According to r²SCAN ΔSCF on r²SCAN+rVV10 geometries, an O atom (in C2H3O2; bonded to C, and to Hf of the surface) of reacted acetic acid (split into C2H3O2 (on Hf) and H (on O)) on hydroxylated monoclinic HfO2(001), with 7.6 bridging OH per nm² (coverage 0.95 per nm²) (remark: its lab check passed, but had no case like this; other products may be lower) has a core-level O 1s binding energy (from the vacuum level of the adsorbate-free surface, calibrated to one measured line) of 536.77 eV, a core-level O 1s binding-energy shift (relative to the substrate's own line) of 1.47 eV, an initial-state part of the O 1s shift (relative to the substrate's own line) of 0.36 eV and a final-state (screening) part of the O 1s shift (relative to the substrate's own line) of 1.11 eV.
According to PBEsol ΔSCF on r²SCAN+rVV10 geometries, a surface O atom (bonded to H, and to C of the adsorbate; accepting an H bond from O, donating an H bond to O; 1.0 Å above the adsorbate-free surface's top heavy atom) beside reacted HCHO (turned into CH3O2 (with OH from the slab, on Si)) on α-cristobalite SiO2(101) with 4.9 single silanols per nm² (coverage 0.61 per nm²) (remark: its lab check passed, but had no case like this; other products may be lower) has a core-level O 1s binding energy (from the vacuum level of the adsorbate-free surface, calibrated to one measured line) of 538.73 eV and a core-level O 1s binding-energy shift (relative to the substrate's own line) of 0.79 eV.
According to PBEsol ΔSCF on r²SCAN+rVV10 geometries, a surface O atom (bonded to 2 H and Zn; donating 2 H bonds to O; 0.6 Å above the adsorbate-free surface's top heavy atom) beside reacted acetylacetone (enol) (split into C5H7O2 (on Zn) and H (on O)) on hydroxylated wz-ZnO(0001) (5.6 μ-OH nm⁻²) (adsorbate coverage of 0.92 per nm²) (remark: the slab has an unscreened polarization field; the slab's own field lowers the top's lines by roughly 0.2 eV against the substrate's; other products may be lower) has a core-level O 1s binding energy (from the vacuum level of the adsorbate-free surface, calibrated to one measured line) of 536.08 eV and a core-level O 1s binding-energy shift (relative to the substrate's own line) of 2.56 eV.
According to HSE06 ΔSCF on r²SCAN+rVV10 geometries, a surface O atom (bonded to 2 Al, and to Hf of the adsorbate; accepting an H bond from O; 0.1 Å above the adsorbate-free surface's top heavy atom) beside the adsorbed product of the step O-H* + Hf(MeCp)2Me(OMe) → O-Hf(MeCp)2(OMe)* + CH4 on hydroxylated α-Al$_{2}$O$_{3}$(0001) surface with 15.3 bridging OH groups per nm² (adsorbate coverage of 0.73 per nm²) (remark: its lab check passed, but had no case like this; the product may have lower forms) has a core-level O 1s binding energy (from the vacuum level of the adsorbate-free surface, calibrated to one measured line) of 533.43 eV and a core-level O 1s binding-energy shift (relative to the substrate's own line) of -0.72 eV.